Calculated properties

[PBE] monoclinic Ga₂AlIn₃N₆ in #12 (remark: doubtful): hole effective mass (harmonic mean over directions) = 0.610 mₑ
[r²SCAN+D3(BJ)] monoclinic ordered GaSe₀.₇₅S₀.₂₅ in #8: hole effective mass (harmonic mean over directions) = 0.369 mₑ